## bare wurtzite-type ZnO(101̄0), band of the antisymmetric Zn-O stretch of O bonded to Mo and three Zn (the lower in wavenumber of 2 such; one mode per cell) at the reacting site after the step MoO2Cl2 → MoO2Cl* + Cl*, A_cell = 1.3 nm²
r2SCAN+rVV10 results
remark: not checked against measurements; the product may have lower forms; less sure, as it couples to atoms that were held
IR intensity per cell with the field normal to the surface: 0.2 km/mol